Simulation summary

P_Ge at the Y3Ge5(0001)/Ge(111) interface, 1.2×10¹⁴ per cm²; r2SCAN (remark: an idealized interface; this method failed its lab check); energy change on moving the impurity from the main interface site to a substitutional site in the germanium interior 0.58 eV; substitutional dopant energy in the sixth germanium atomic layer from the interface, referenced to the primary interface site 0.52 eV; energy for Ge-site substitution in the third atomic layer of Ge with respect to the main interfacial site 0.45 eV; E_rel (substitutional, Ge atomic layer 2, main interface site = 0) 0.36 eV; energy on the substitutional site in the first atomic layer of Ge relative to the main interface site 0.00 eV; energy change on moving the impurity from the main interface site to the Ge site in the bulk of Y3Ge5 -0.48 eV
H in an interstitial site at the interface between Y3Si5(0001) and the Si(111) substrate, 1.3×10¹⁴ per cm²; r2SCAN (remark: an idealized interface; this method failed its lab check); energy change on moving from the main interface site to an interstitial site in the bulk of silicon 2.49 eV; ΔE (main interface site → interfacial interstitial site) 0.00 eV; E_rel of an interstitial in the Y3Si5 interior vs. the main interface site 0.61 eV
B_Si at the TiSi(010)/Si(110) interface, 1.59×10¹⁴ per cm²; r2SCAN (remark: the contact is strongly strained; an idealized interface; this method failed its lab check); energy change on moving the impurity from the main interface site to the Si site in the bulk of TiSi 0.60 eV
Ge on (001)-oriented Si0.25Ge0.75 with C occupying Ge or Si lattice sites at the interface, 1.59×10¹⁴ per cm²; HSE06 (remark: the alloy is an ordered stand-in); energy change on moving the impurity from the main interface site to the Ge site in the bulk of Si0.25Ge0.75 0.02 eV; substitutional impurity energy on the silicon site in the second atomic plane of Si0.25Ge0.75, referenced to the principal interface site 0.01 eV; ΔE vs. main interface site (Ge site, Si0.25Ge0.75 atomic layer 1) 0.00 eV; energy change on moving the impurity from the main interface site to a substitutional site in the germanium interior 0.13 eV
B substituting for Si at the Si(111)/SiO2 interface (abrupt model), 1.95×10¹⁴ per cm²; r2SCAN (remark: energies inside the insulator are largely the cost of charging the slab; an idealized interface; this method failed its lab check); energy change on moving the impurity from the main interface site to the Si site in the bulk of SiO2 3.16 eV
Mg in place of Ga at the interface of Ag(110) on GaAs(110), 2.2×10¹⁴ per cm²; r2SCAN (remark: an idealized interface; this method failed its lab check on Si and Ge); energy change on moving the impurity from the main interface site to the Ga site in the bulk of GaAs 0.66 eV; E(Ga site, 5th atomic layer of GaAs) − E(main interface site) 0.53 eV; substitutional impurity energy on the gallium site in the second atomic plane of GaAs, referenced to the principal interface site 0.13 eV; ΔE vs. main interface site (Ga site, GaAs atomic layer 1) 0.00 eV
C in place of Si at the interface of NiSi(010) on Si(001), 1.69×10¹⁴ per cm²; r2SCAN (remark: another sort of site lies lower; an idealized interface; this method failed its lab check); energy change on moving the impurity from the main interface site to a substitutional site in the silicon interior 0.84 eV; energy at the substitutional site in the seventh Si atomic layer relative to the main interface site 0.82 eV; energy for Si-site substitution in the third atomic layer of Si with respect to the main interfacial site 0.67 eV; E_rel (substitutional, Si atomic layer 2, main interface site = 0) 0.81 eV; energy on the substitutional site in the first atomic layer of Si relative to the main interface site 0.74 eV; ΔE (main interface site → interfacial interstitial site) -0.32 eV
Tl substituting for Ge or Si at the interface between Si0.5Ge0.5 and the Ge(001) substrate, 1.55×10¹⁴ per cm²; r2SCAN (remark: the alloy is an ordered stand-in); energy change on moving the impurity from the main interface site to the Ge site in the bulk of Si0.5Ge0.5 0.25 eV; energy change on moving the impurity from the main interface site to the Si site in the bulk of Si0.5Ge0.5 0.20 eV
yttrium impurity on the Ti site at the C49 TiSi2(131)/Si(111) interface, 1.3×10¹⁴ per cm²; HSE06 (remark: an idealized interface; the same calculation in r2SCAN failed its lab check); relative energy of the impurity substituting for Ti in the first C49-TiSi2 atomic layer, referenced to the main interface site 0.00 eV; substitutional impurity energy on the Ti site in bulk C49-TiSi2, relative to the main interface site 1.61 eV
F_i at the Si0.75Ge0.25/Si(001) heterointerface, 1.69×10¹⁴ per cm²; r2SCAN (remark: the alloy is an ordered stand-in); energy change on moving from the main interface site to an interstitial site in the bulk of silicon 0.04 eV; ΔE (main interface site → interfacial interstitial site) 0.00 eV; E_rel of an interstitial in the Si0.75Ge0.25 interior vs. the main interface site 0.00 eV
Bi in place of Ge or Si at the interface of C49-TiSi2(010) on Si0.5Ge0.5(001), 1.62×10¹⁴ per cm²; r2SCAN (remark: a lone dopant may differ; an idealized interface; this method failed its lab check); substitutional impurity energy on the Si site in bulk C49-TiSi2, relative to the main interface site 2.93 eV
P_Si at the ScSi(010)/Si(001) interface, 1.69×10¹⁴ per cm²; r2SCAN (remark: a lone dopant may differ; an idealized interface; this method failed its lab check); energy change on moving the impurity from the main interface site to a substitutional site in the silicon interior 1.54 eV; energy at the substitutional site in the seventh Si atomic layer relative to the main interface site 1.53 eV; energy for Si-site substitution in the third atomic layer of Si with respect to the main interfacial site 1.56 eV; energy on the substitutional site in the first atomic layer of Si relative to the main interface site 0.00 eV; energy on the Si site in the third ScSi atomic layer relative to the main interface site 0.43 eV; energy change on moving the impurity from the main interface site to the Si site in the bulk of ScSi 0.34 eV
Al substituting for Ge or Si at the C49-TiSi2(010)/Si0.5Ge0.5(001) interface, 1.62×10¹⁴ per cm²; r2SCAN (remark: a nearly equal site gives another shift; an idealized interface; this method failed its lab check); relative energy of the substitutional impurity on the Si site in the third atomic layer of C49-TiSi2, referenced to the main interface site 0.10 eV; substitutional impurity energy on the Si site in bulk C49-TiSi2, relative to the main interface site 0.26 eV
Sn_Ge substitutional impurity at the NiGe(001)∥Ge(001) interface, 1.03×10¹⁴ per cm²; HSE06 (remark: the contact is strongly strained; an idealized interface; the same calculation in r2SCAN failed its lab check); energy change on moving the impurity from the main interface site to a substitutional site in the germanium interior 0.56 eV; energy for Ge-site substitution in the third atomic layer of Ge with respect to the main interfacial site 0.29 eV; energy on the substitutional site in the first atomic layer of Ge relative to the main interface site 0.00 eV; energy change on moving the impurity from the main interface site to the Ge site in the bulk of NiGe 0.53 eV
interfacial Al_Ge or Al_Si defect in the Si0.75Ge0.25/Si(110) heterostructure, 1.19×10¹⁴ per cm²; HSE06 (remark: the alloy is an ordered stand-in); energy change on moving the impurity from the main interface site to a substitutional site in the silicon interior 0.16 eV; substitutional impurity energy on the silicon site in the second atomic plane of Si0.75Ge0.25, referenced to the principal interface site 0.00 eV; energy change on moving the impurity from the main interface site to the Si site in the bulk of Si0.75Ge0.25 -0.02 eV
Cl as an interstitial at the interface of NiSi0.5Ge0.5(010) on Si0.5Ge0.5(001), 1.62×10¹⁴ per cm²; HSE06 (remark: a lone dopant may differ; an idealized interface; the same calculation in r2SCAN failed its lab check); E_rel of an interstitial in the Si0.5Ge0.5 interior vs. the main interface site 1.50 eV; ΔE (main interface site → interfacial interstitial site) -0.03 eV; E_rel of an interstitial in the NiSi0.5Ge0.5 interior vs. the main interface site 2.71 eV
Bi substituting for Ge or Si at the CoSi2(001)/Si0.5Ge0.5(001) interface, 1.62×10¹⁴ per cm²; r2SCAN (remark: the contact is strongly strained; a lone dopant may differ; an idealized interface; this method failed its lab check); ΔE vs. main interface site (Si site, CoSi2 atomic layer 1) 0.00 eV; energy change on moving the impurity from the main interface site to the Si site in the bulk of CoSi2 1.79 eV
In segregated at the SiO2/Si(111) interface on the Si site, graded interface model, 1.95×10¹⁴ per cm²; HSE06 (remark: energies inside the insulator are largely the cost of charging the slab; an idealized interface; this method failed its lab check); energy change on moving the impurity from the main interface site to a substitutional site in the silicon interior 0.08 eV; energy for Si-site substitution in the third atomic layer of Si with respect to the main interfacial site 0.00 eV
chlorine in an interstitial site at the Si(110)/SiO2 interface, abrupt-interface model, 1.59×10¹⁴ per cm²; r2SCAN (remark: another sort of site lies lower; a nearly equal site gives another shift; energies inside the oxide are probably several eV too high; a lone dopant may differ; an idealized interface; this method failed its lab check); energy change on moving from the main interface site to an interstitial site in the bulk of silicon 2.12 eV; interface O-site substitution energy relative to the main interface site -1.11 eV; ΔE (main interface site → interfacial interstitial site) 0.00 eV; energy change on moving the impurity from the main interface site to the O site in the bulk of SiO2 0.54 eV; E_rel of an interstitial in the SiO2 interior vs. the main interface site 1.21 eV
In_Si substitutional impurity at the NiSi(001)∥Si(001) interface, 1.12×10¹⁴ per cm²; HSE06 (remark: the contact is strongly strained; an idealized interface; the same calculation in r2SCAN failed its lab check); energy change on moving the impurity from the main interface site to a substitutional site in the silicon interior 1.75 eV; energy for Si-site substitution in the third atomic layer of Si with respect to the main interfacial site 0.93 eV; energy on the substitutional site in the first atomic layer of Si relative to the main interface site 0.00 eV; ΔE (main interface site → interfacial interstitial site) -0.18 eV; substitutional impurity energy on the silicon site in the second atomic plane of NiSi, referenced to the principal interface site 0.04 eV; energy change on moving the impurity from the main interface site to the Si site in the bulk of NiSi 1.06 eV
Te substituting for Ge or Si at the CoSi2(001)/Si0.5Ge0.5(001) interface, 1.62×10¹⁴ per cm²; r2SCAN (remark: the contact is strongly strained; a lone dopant may differ; an idealized interface; this method failed its lab check); energy change on moving the impurity from the main interface site to the Ge site in the bulk of Si0.5Ge0.5 1.17 eV; energy change on moving the impurity from the main interface site to the Si site in the bulk of Si0.5Ge0.5 1.13 eV; energy change on moving the impurity from the main interface site to the Si site in the 7th atomic layer of Si0.5Ge0.5 1.13 eV; energy on the Si site in the third Si0.5Ge0.5 atomic layer relative to the main interface site 0.85 eV; ΔE vs. main interface site (Si site, Si0.5Ge0.5 atomic layer 1) 0.30 eV; ΔE vs. main interface site (Ge site, Si0.5Ge0.5 atomic layer 1) 0.22 eV
S_Si at the Er3Si5(0001)/Si(111) interface, 1.3×10¹⁴ per cm²; r2SCAN (remark: a lone dopant may differ; an idealized interface; this method failed its lab check); energy change on moving from the main interface site to an interstitial site in the bulk of silicon 2.10 eV; energy change on moving the impurity from the main interface site to a substitutional site in the silicon interior 2.08 eV; substitutional dopant energy in the sixth silicon atomic layer from the interface, referenced to the primary interface site 2.05 eV; energy for Si-site substitution in the third atomic layer of Si with respect to the main interfacial site 1.87 eV; energy on the substitutional site in the first atomic layer of Si relative to the main interface site 0.90 eV; substitutional impurity energy on the silicon site in the second atomic plane of Er3Si5, referenced to the principal interface site 0.00 eV
substitutional S at the SiO2/Si(001) interface, Si site, dimer model, 1.69×10¹⁴ per cm²; r2SCAN (remark: another sort of site lies lower; energies inside the oxide are probably several eV too high; a lone dopant may differ; an idealized interface; this method failed its lab check); energy change on moving the impurity from the main interface site to the O site in the bulk of SiO2 -1.18 eV; energy change on moving the impurity from the main interface site to the Si site in the bulk of SiO2 8.34 eV
B_Si at the ZrSi2(010)/Si(001) interface, 1.69×10¹⁴ per cm²; r2SCAN (remark: the contact is strongly strained; a lone dopant may differ; an idealized interface; this method failed its lab check); energy change on moving the impurity from the main interface site to the Si site in the bulk of ZrSi2 0.68 eV